Computed values

rhombohedral CdMgO$_{3}$Zn [R3m] | DFT-PBEsol (remark: without LO-TO splitting) | maximum zone-center phonon frequency (no LO-TO splitting): 570 1/cm
tetragonal CuLi$_{2}$Ni$_{5}$ [I4/mmm] | DFT (r2SCAN) | net magnetic moment μ: 0.3 μB/atom
orthorhombic AlAuPdZr [Imm2] | DFT (r2SCAN) | calculated energy band gap: 0.0 eV
tetragonal AgCd$_{2}$Pt [P4/mmm] | DFT-PBEsol (remark: doubtful) | average v$_{F}$: 9.684 10⁵ m/s
tetragonal Fe$_{3}$MoSi$_{2}$ [P4/mmm] | MS-B86bl | volume: 11 Å³/atom
rhombohedral GeIn$_{2}$S$_{2}$Te$_{2}$ [R3m] | DFT-PBEsol | electronic DOS in a window of about ±0.2 eV centered on the Fermi energy: 0.305 states/eV per atom
orthorhombic AsCaMn$_{2}$N [Cmcm] | SevenNet-l3i5 (machine-learned potential) (remark: without LO-TO splitting) | maximum zone-center phonon frequency (no LO-TO splitting): 837 1/cm
orthorhombic Au$_{5}$Ta [Cmmm] | SG4 | volume: 17 Å³/atom
MnZnSn [P4/nmm], on the lattice of MnZnGe | hybrid DFT (HSE06) | electronic DOS in a window of about ±0.2 eV centered on the Fermi energy: 0.304 states/eV per atom | spin polarization near the Fermi level: -33.55 % | largest local spin magnetic moment μ$_{spin}$: 4.034 μB
tetragonal Cu$_{2}$S$_{4}$TiZn [I-42m] | DFT (r2SCAN) (remark: without LO-TO splitting) | maximum zone-center phonon frequency (no LO-TO splitting): 411 1/cm
CsCl-type ruthenium monosilicide [Pm-3m], -3.6% uniaxial strain along [111] | vdW-DF-cx (remark: without LO-TO splitting) | maximum zone-center phonon frequency (no LO-TO splitting): 341 1/cm
trigonal CaMg$_{5}$P$_{4}$ [P-3m1] | SG4 | static relative permittivity: 17